Computed values

Compound, Symmetry, Theory, Mean atomic volume [Å³/atom]
LaSc24In7S48, #146, r2SCANh, 22
Li2WF6, #162, r2SCAN+U, 11
Zr7Ta8CrC16, #2, DFT-PBEsol, 12
pyrochlore Tb2Zr2O7, -, hybrid DFT (HSE06), 13
Cd2GeS4, #82, DFT (r2SCAN), 24
Au2Sb3, #166, r2SCAN+rVV10, 24
AgSn11O24, P2/m, DFT (r2SCAN), 12
Pd4Te3Br4, #2, r2SCAN+rVV10, 27